Computed values

Q: What does DFT (r2SCAN) give for PtRhIn2 (P4/mmm)?
A: The mass density is 12.86 g/cm³, the average nearest-neighbor distance is 2.833 Å, the lattice parameter a is 4.294 Å, the c-axis length is 3.696 Å and the average distance from the Pt site to its 8 nearest neighbors is 2.833 Å.

Q: What does DFT (r2SCAN) give for SnAgTa6 (Pm-3)?
A: The mass density is 15.01 g/cm³, the average nearest-neighbor distance is 2.696 Å, the lattice parameter a is 5.256 Å and the average distance from the Ag site to its 12 nearest neighbors is 2.935 Å.

Task: estimate the DFT (r2SCAN) result for Sn2GaAuBa (I4mm).
Answer: mass density 8.113 g/cm³, average nearest-neighbor distance 2.870 Å, lattice parameter a 4.826 Å, c-axis length 11.27 Å and average distance from the Au site to its 5 nearest neighbors 2.772 Å

Task: estimate the DFT (r2SCAN) result for GaPtCaBa (R3m).
Answer: mass density 5.485 g/cm³, average nearest-neighbor distance 2.891 Å, lattice parameter a 4.447 Å, c-axis length 23.45 Å and average distance from the Pt site to its 3 nearest neighbors 2.568 Å

Task: estimate the DFT (r2SCAN) result for ScAlB4 (P6/mmm) (1 + 1 superlattice).
Answer: mass density 3.480 g/cm³, average nearest-neighbor distance 1.994 Å, lattice parameter a 3.060 Å, c-axis length 6.777 Å, Sc–neighbour distance averaged over the 12 closest atoms 2.519 Å and Al–neighbour distance averaged over the 12 closest atoms 2.379 Å

Q: What does DFT (r2SCAN) give for Ti2HfGeO8 (Cmmm)?
A: The mass density is 6.167 g/cm³, the average nearest-neighbor distance is 1.940 Å, the lattice parameter a is 6.484 Å, the unit-cell parameter b is 6.542 Å, the c-axis length is 6.028 Å and the average distance from the Ti site to its 6 nearest neighbors is 1.969 Å.

Task: estimate the DFT (r2SCAN) result for SrNa4As2 (R-3m).
Answer: mass density 3.079 g/cm³, average nearest-neighbor distance 2.982 Å, lattice parameter a 4.946 Å, c-axis length 25.16 Å and mean radius of the first coordination shell around the sodium site 3.151 Å

Task: estimate the DFT (r2SCAN) result for TiGeO4 (I-4m2).
Answer: mass density 4.628 g/cm³, average nearest-neighbor distance 1.897 Å, Ti–neighbour distance averaged over the 6 closest atoms 1.953 Å and Ge–neighbour distance averaged over the 6 closest atoms 1.894 Å

Q: What does DFT (r2SCAN) give for Sc2CuAg (P4/mmm)?
A: The mass density is 5.891 g/cm³, the average nearest-neighbor distance is 2.850 Å, the lattice parameter a is 3.293 Å, the c-axis length is 6.791 Å and the average distance from the Cu site to its 8 nearest neighbors is 2.816 Å.

Q: What does hybrid DFT (HSE06) give for AlInS3 (Cc)?
A: The mass density is 3.205 g/cm³, the average nearest-neighbor distance is 2.266 Å, the lattice parameter a is 6.622 Å, the unit-cell parameter b is 11.86 Å, the c-axis length is 6.475 Å and the conventional unit cell angle β is 104.1 degrees.

Q: What does DFT-PBEsol give for BaSnO3 (Cmcm)?
A: The mass density is 6.928 g/cm³, the average nearest-neighbor distance is 2.210 Å, the lattice parameter a is 5.887 Å, the unit-cell parameter b is 10.19 Å, the c-axis length is 14.57 Å and the average distance from the Sn site to its 6 nearest neighbors is 2.064 Å.
In experiments on BaSnO3 (Pm-3m), the density is 7.24 g/cm³.

Q: What does hybrid DFT (HSE06) give for ordered Rb0.5Na0.5AgSe (P-3m1)?
A: The mass density is 5.114 g/cm³, the average nearest-neighbor distance is 2.881 Å, the lattice parameter a is 4.555 Å, the c-axis length is 8.712 Å and the average distance from the Rb site to its 12 nearest neighbors is 3.671 Å.

Task: estimate the DFT (r2SCAN) result for ordered Al0.5In0.5P0.25As0.75 (C2/m).
Answer: mass density 5.593 g/cm³, average nearest-neighbor distance 2.642 Å, lattice parameter a 12.83 Å, unit-cell parameter b 3.828 Å, c-axis length 6.621 Å and conventional unit cell angle β 100.0 degrees

Task: estimate the r2SCAN+D3(BJ) result for V3ScO4Cl4 (Fmm2).
Answer: mass density 3.320 g/cm³, average nearest-neighbor distance 2.106 Å, lattice parameter a 6.702 Å, unit-cell parameter b 7.581 Å, c-axis length 15.89 Å and Sc–neighbour distance averaged over the 4 closest atoms 2.084 Å

Task: estimate the DFT (r2SCAN) result for VLa2AsO8 (I-4m2).
Answer: mass density 4.872 g/cm³, average nearest-neighbor distance 1.834 Å, lattice parameter a 7.431 Å, c-axis length 6.563 Å, V–neighbour distance averaged over the 4 closest atoms 1.716 Å and As–neighbour distance averaged over the 4 closest atoms 1.700 Å

Q: What does hybrid DFT (HSE06) give for MgHg2ZnSe4 (R3m)?
A: The mass density is 6.191 g/cm³, the average nearest-neighbor distance is 2.564 Å, the lattice parameter a is 4.247 Å, the c-axis length is 41.57 Å and the average distance from the Se site to its 4 nearest neighbors is 2.602 Å.

Q: What does DFT (r2SCAN) give for HgSnTeSe (Cm)?
A: The mass density is 6.590 g/cm³, the average nearest-neighbor distance is 2.795 Å, the lattice parameter a is 16.15 Å, the unit-cell parameter b is 4.619 Å, the c-axis length is 7.115 Å and the conventional unit cell angle β is 92.87 degrees.

Task: estimate the DFT (r2SCAN) result for AgCu3Ge2S4Te2 (P1).
Answer: mass density 5.237 g/cm³, average nearest-neighbor distance 2.338 Å, lattice parameter a 6.737 Å, unit-cell parameter b 6.783 Å, c-axis length 6.922 Å and Ag–neighbour distance averaged over the 4 closest atoms 2.596 Å

Task: estimate the DFT (r2SCAN) result for Ti3Si2 (P4/mbm).
Answer: mass density 4.384 g/cm³, average nearest-neighbor distance 2.501 Å, lattice parameter a 6.669 Å, c-axis length 3.403 Å and mean radius of the first coordination shell around the titanium site 2.614 Å

Task: estimate the DFT (r2SCAN) result for ordered ZnMnS1.5Te0.5 (Pm).
Answer: mass density 4.444 g/cm³, average nearest-neighbor distance 2.379 Å, lattice parameter a 5.950 Å, unit-cell parameter b 3.766 Å, c-axis length 7.746 Å and conventional unit cell angle β 91.41 degrees

Task: estimate the DFT (r2SCAN) result for TiSi3O8 (Pmmm).
Answer: mass density 4.237 g/cm³, average nearest-neighbor distance 1.785 Å, lattice parameter a 2.729 Å, unit-cell parameter b 6.098 Å, c-axis length 6.125 Å and average distance from the Ti site to its 6 nearest neighbors 1.904 Å

Q: What does r2SCAN+D3(BJ) give for WVSe3Te (P3m1)?
A: The mass density is 7.666 g/cm³, the average nearest-neighbor distance is 2.540 Å, the lattice parameter a is 3.368 Å, the c-axis length is 13.21 Å and the average distance from the V site to its 6 nearest neighbors is 2.572 Å.

Task: estimate the DFT (r2SCAN) result for MgSc2Si2 (P4/mbm).
Answer: mass density 3.037 g/cm³, average nearest-neighbor distance 2.600 Å, lattice parameter a 6.887 Å, c-axis length 3.929 Å and average distance from the Mg site to its 4 nearest neighbors 2.743 Å

Q: What does DFT (r2SCAN) give for ordered BaCdSi0.25Ge0.75 (I4mm)?
A: The mass density is 5.946 g/cm³, the average nearest-neighbor distance is 3.055 Å, the lattice parameter a is 6.630 Å, the c-axis length is 15.82 Å and the average distance from the Ba site to its 9 nearest neighbors is 3.485 Å.